With r2SCAN+rVV10, we obtain for orthorhombic Pt2CaCs2 [Ibam, #72] an average volume per atom of 36.5 Å^3/atom.
With r2SCAN, we obtain for rhombohedral Mg3B4 [R-3m, #166] an average volume per atom of 11.3 Å^3/atom.
With r2SCAN, we obtain for tetragonal InMg2CuTe4 [I-42m, #121] an average volume per atom of 32.1 Å^3/atom.
Calculations on monoclinic IrY15Ba32O48F16 [Cm, #8] with r2SCAN yield an average volume per atom of 18.5 Å^3/atom.
With r2SCAN, we obtain for orthorhombic IrNbTa [Cmm2, #35] an average volume per atom of 16.6 Å^3/atom.
Calculations on B1 hafnium monocarbide with r2SCAN+rVV10 yield an average volume per atom of 12.4 Å^3/atom.
Calculations on TiInB [P-3m1] with r2SCAN yield an average volume per atom of 14.7 Å^3/atom.
With r2SCAN, we obtain for rhombohedral ScNaSe2 [R-3m, #166] an average volume per atom of 22.9 Å^3/atom.